[r2SCAN] amorphous phase of InGaZnO₄ (270 K/ps quench), Zn atom (bonded to 4 O; 3.77 Å from the defect) at interstitial H (charge -1; as a hydroxyl; nearest metals Ga at 2.4 Å, In at 2.6 Å, In at 2.6 Å, Zn at 3.0 Å and Ga at 3.2 Å) (remark: not checked against measurements; a learned potential made the glass; it may ionize in a larger cell; metals trap two of the electrons, and in HSE06 such forms are almost never as stable as charge +1; includes a lasting rearrangement of the glass; without the cell's charged background, about 0.2 eV higher per unit of positive charge; with the core hole its sign may differ): initial-state Zn 1s binding-energy shift (relative to its element's mean in the defect-free film) = -0.03 eV, initial-state Zn 1s binding-energy shift (relative to the same atom without the defect) = -0.01 eV